Simulation summary

Task: estimate the RPBE//rev-vdW-DF2 result for SiHF* → SiF* + H* on Mo(321) (remark: not checked against measurements).
Answer: reaction energy (each species adsorbed separately) -0.51 eV

Task: estimate the optB88-vdW//r2SCAN+rVV10 result for the reaction O-H* + MoO2Cl2 → O-MoO2Cl* + HCl at a full inhibitor layer of tris(dimethylamino)(methyl)silane (bound by SiMe(NMe2)3 + H* → SiC5H15N2* + C2H7N; 1.8 per nm²) on amorphous Al2O3 with 7.2×10¹⁴ OH/cm² (1.11 nm² periodic slab model) (remark: not checked against measurements; one patch of a glass that a learned potential made; other bonds change too; the slab has a lower form).
Answer: transition-state energy (relative to the separated reactants) -0.12 eV, activation barrier (from the adsorbed state) 1.16 eV, reaction energy (from the separated reactants to the adsorbed products) -0.54 eV and reaction energy (from the separated reactants to the separated products) -0.18 eV

Task: estimate the r2SCAN result for an O atom (bonded to 1 Ga and 3 Zn at 1.86 to 2.09 Å) in In-Ga-Zn oxide (amorphous, 1:1:2 metal atomic ratio) (quenched structure 6, no defects) (remark: such values missed their lab check; a learned potential made the glass).
Answer: quadrupole coupling C_Q of ¹⁷O -1.59 MHz and field-gradient asymmetry η 0.27

Task: estimate the r2SCAN result for chlorine substituting for oxygen in amorphous In2O3 (former O site (4 × In, originally 2.05, 2.11, 2.20, 2.23 Å), EF at CB edge, vs. 1/2 Cl2 and 1/2 O2) (remark: a learned potential made the glass; not checked against measurements; one site in one model).
Answer: formation energy (charge +1) 1.90 eV

Task: estimate the HSE06 on r2SCAN+rVV10 geometries result for a 5-layer stack of BN in Ab Bc Ca Ab Bc stacking (sites labeled bottom to top, uppercase for anions and lowercase for cations) (remark: not checked against measurements).
Answer: conduction band minimum relative to the vacuum above (at M) -0.871 eV, share of the conduction band minimum on layer 1 from the bottom 2 %, share of the conduction band minimum on layer 2 from the bottom 8 %, share of the conduction band minimum on layer 3 from the bottom 24 %, share of the conduction band minimum on layer 4 from the bottom 38 % and share of the conduction band minimum on layer 5 from the bottom 28 %

Task: estimate the r2SCAN+rVV10 result for a rutile cell of 8 TiO2 formula units in which 2 La and 1 W occupy Ti sites (lowest-energy configuration found, relaxed to zero stress, space group P1, parent rutile axes with a ≤ b) (remark: not checked against measurements; the rutile cell is partly reconstructed).
Answer: lattice constant a 4.973 Å, lattice constant b 5.022 Å, lattice constant c 3.272 Å, volume per formula unit 39.50 Å³ and largest deviation of a cell angle from 90° 10.7 degrees

Task: estimate the ωB97X-D3(BJ) result for the gas-phase silylation WO2Cl2 + SiH4 → WO2(SiH3)Cl + HCl.
Answer: activation entropy at 298 K and 1 bar (from separated reactants, singlet path) -132.6 J/(mol K) and zero-point contribution to the activation enthalpy (from separated reactants, singlet path) -2.6 kJ/mol

Q: What does a collision-limit estimate on r2SCAN-D4//PBE0-D3(BJ) give for the gas-phase reaction VMe4 → VMe3 + Me (remark: not checked against measurements)?
A: The log10 of an upper bound on the high-pressure rate constant in s⁻¹ (200 °C) is -6.6, the log10 of an upper bound on the high-pressure rate constant in s⁻¹ (300 °C) is -2.3 and the log10 of an upper bound on the high-pressure rate constant in s⁻¹ (400 °C) is 0.7.

Q: What does CCSD(T)//ωB97X-D3(BJ) give for the gas-phase dissociative ionization e⁻ + HfOBr2 → HfOBr⁺ + Br + 2 e⁻ (remark: not checked against measurements)?
A: The thermochemical threshold energy at 0 K is 11.89 eV.

Task: estimate the PBEsol result for Sc-doped wurtzite GaN with Sc on 50% of cation sites ((0001) film, biaxial strain ε = -1%, one Ga24Sc24N48 quasirandom cell, no domain walls) (remark: not checked against measurements).
Answer: elastic constant C11 259 GPa, elastic constant C12 148 GPa, elastic constant C13 129 GPa, elastic constant C33 166 GPa and elastic constant C44 71 GPa

Q: What does transition-state theory on rev-vdW-DF2//r2SCAN+rVV10 give for the reaction O-H* + HfCp2Cl2 → O-Hf(C5H5)2Cl* + HCl (HfCp2Cl2 = dichlorobis(cyclopentadienyl)hafnium) on β-Si3N4(0001) with 6.0 OH and 6.0 NH per nm² (1.50 nm² cell, gas at 10 Pa) (remark: not checked against measurements; the slab has a lower form)?
A: The Arrhenius activation energy of desorption of the gaseous product (250 °C) is 0.27 eV and the log10 of the rate constant of desorption of the gaseous product in s⁻¹ (250 °C) is 12.5.

Task: estimate the r2SCAN+rVV10 on r2SCAN geometries result for an extra Mo atom in silicon-rich hydrogenated amorphous silicon nitride (SiN:H) with 13% H (charge +2, Fermi level at mid-gap, mean over cells' lowest sites) (remark: not checked against measurements; the glass is a bond-switching model).
Answer: solution energy (against bulk Mo) 3.65 eV and solution energy (against a free Mo atom) -2.34 eV

Q: What does r2SCAN+rVV10 give for SiH2(NHtBu)2 adsorbed on hydroxylated monoclinic HfO2(-111), with 2.3 terminal OH, 2.3 bridging OH and 2.3 H2O per nm² (not dissociated, surface concentration 0.76E14 cm-2) (remark: not checked against measurements)?
A: The adsorption energy (negative if bound) is -1.24 eV.

Task: estimate the RPBE//r2SCAN+rVV10 result for the reaction SiH2* → Si* + H2(g) (elimination from an adsorbed fragment; the group's H leaves with one of its own H atoms) bridging the two atoms of one dimer (Ge and Ge) on otherwise clean Ge(001)-2×1 (2.56 nm² cell) (remark: not checked against measurements).
Answer: reaction energy (to the separated products) 0.96 eV, reaction energy (to the adsorbed products, before desorption) 0.99 eV and desorption energy of the gaseous product -0.03 eV

Q: What does ωB97M-V/SMD//B3LYP-D4 with no outer waters give for the neutral complex [Ti(NO2)(OH)3(H2O)] in water (distorted octahedral, singlet, ligand bound by 2 O; ligand, in any protonation state: nitrite)?
A: The lowest Wiberg bond order from Ti to the ligand's O is 0.25, the highest Wiberg bond order from Ti to the ligand's O is 0.30, the lowest Wiberg bond order from Ti to hydroxide is 0.97, the highest Wiberg bond order from Ti to hydroxide is 1.08 and the Wiberg bond order from Ti to water is 0.27.

Q: What does HSE06 give for nitrogen incorporated in place of oxygen in an amorphous oxide of In, Ga and Zn in the atomic ratio 2:1:1 (4-fold O site, pre-defect In–O distances 2.10/2.17/2.19/2.38 Å) (remark: a learned potential made the glass; not checked against measurements, and a related check on crystals missed; the RPA puts such levels lower in energy; one site in one model; includes a lasting rearrangement of the glass)?
A: The transition level below conduction band (+1/-1) is 1.04 eV.

Q: What does LAK + Landauer transport give for the Σ59 (553)[1-10] symmetric tilt grain boundary in fluorite CoSi2 (remark: the same calculation in r2SCAN missed its lab check on pure metals' clean boundaries; a lower structure may exist)?
A: The specific resistance is 3.68 fΩ m², the mean electron reflection probability is 74.9 % and the Landauer conductance per area is 0.2035 ×10¹⁵ S/m².

Q: What does rev-vdW-DF2 give for cyclic CCHCH(O)CHCHCH adsorbed on the Rh(211) surface?
A: The net Bader charge on the adsorbate is -0.75 e, the work function change on adsorption (one adsorbate per 1.07 nm²) is -0.49 eV and the highest harmonic wavenumber of the adsorbate is 3056 cm-1.

Task: estimate the r2SCAN+rVV10//rev-vdW-DF2 result for the reaction step ScCl3* + Al(N(CH3)2)2* → ScCl2* + Al(N(CH3)2)2Cl* on Al3Sc(111) with both Al and Sc in the terminating layer (remark: the same calculation in rev-vdW-DF2 missed its lab check).
Answer: activation barrier from the separately adsorbed reactants 1.02 eV

Task: estimate the r2SCAN result for a Zn atom (neighbours O at 1.98, 2.00, 2.05 and 2.16 Å; H at 1.76 Å; nearest metal Ga at 3.05 Å; 1.76 Å from the defect) at interstitial H (charge 0; as H on metal; nearest metals Zn at 1.8 Å, Ga at 2.6 Å, Ga at 2.7 Å, Ga at 2.8 Å and Ga at 2.9 Å) in amorphous oxide of Ga and Zn in the atomic ratio 1:1 (remark: a learned potential made the glass; the isotropic part lacks core polarization; this form is never the stable one in HSE06).
Answer: isotropic ⁶⁷Zn hyperfine coupling -8.4 MHz, principal ⁶⁷Zn hyperfine value (smallest in size) -10.6 MHz, principal ⁶⁷Zn hyperfine value (middle in size) 10.6 MHz and principal ⁶⁷Zn hyperfine value (largest in size) -25.2 MHz

Q: What does PBEsol give for the 180° domain wall on (10-10) in R3c LiNbO3 (ferroelectric X wall, ε1 = ε2 = +3% (axis 3 polar)) (remark: not checked against measurements)?
A: The wall energy is 152 mJ/m², the barrier for the whole wall to move one step is 15.3 mJ/m² and the change in polarization across the wall is 151.5 μC/cm².

Q: What does r2SCAN-D4//ωB97X-D3(BJ) give for cleavage of the TiClI–Cl bond in gas-phase TiCl2I (remark: not checked against measurements)?
A: The bond dissociation energy at 0 K is 4.64 eV.

Q: What does r2SCAN+rVV10 give for tricarbonyl(1,3-cyclohexadiene)ruthenium adsorbed on a full inhibitor layer of (dimethylamino)trimethylsilane (bound by SiMe3(NMe2) + H* → SiC3H9* + C2H7N; 2.8 per nm²) on amorphous SiO2 with 4.1×10¹⁴ OH/cm² (1.45 nm² periodic slab model) (remark: not checked against measurements; one patch of a glass that a learned potential made; the slab has a lower form)?
A: The molecular adsorption energy (negative if bound) is -0.55 eV.

Q: What does r2SCAN give for a V_Ti (q = 0) center in hexagonal Ti2AlC (titanium aluminum carbide) [P6_3/mmc] (after reconstruction, one Al atom transferred from its own sublattice to the Ti sublattice, pure titanium as the reference for the removed Ti) (remark: not checked against measurements)?
A: The formation energy is 4.54 eV.